* perovskite BaTiO3 with 1 K for Ba and 1 Ta for Ti in 8 formula units, one quasi-random cell, stress-free, space group Cm: DD-PBE0 on r²SCAN+rVV10 geometries (remark: not checked against measurements) calculated band gap 3.8 eV
* aluminum and vanadium co-doped HfO2, monoclinic P21/c polymorph, 9.38% and 9.38% of cation sites respectively, unstressed, disorder represented by a single Hf26Al3V3O64 quasirandom cell: HSE06 on r²SCAN+rVV10 geometries (remark: not checked against measurements) calculated band gap (counting any defect levels) 3.4 eV
* non-polar orthorhombic (Pbcn) HfO2 with La on 12.5% of the cation sites and compensating vacancies on 3.12% of the O sites, with the dopants filling adjacent cation planes in turn, normal to the polar phase's c axis, relaxed lattice, Hf28La4O62 simulation cell: HSE06 on r²SCAN+rVV10 geometries (remark: not checked against measurements) calculated band gap (counting any defect levels) 5.0 eV
* halite-type ZnS with magnesium replacing 50% of the host cations, unstressed, disorder represented by a single Zn24Mg24S48 quasirandom cell: DFT (PBEsol) (remark: the same calculation in HSE06 missed its lab check) calculated band gap (counting any defect levels) 0.7 eV